First-principles data

WC run on HfTaSi, (001) thin film, roughly 7 angstroms thick, using the ordered phase's crystallographic axes, outermost hafnium atoms replaced by titanium finished: N(E) within ~0.2 eV of EF = 0.722 states/eV per atom
hybrid DFT (HSE06) run on CoCu8 (I4/mmm), (001) surface, 5.3 Å film (remark: doubtful) finished: N(E) within ~0.2 eV of EF = 0.331 states/eV per atom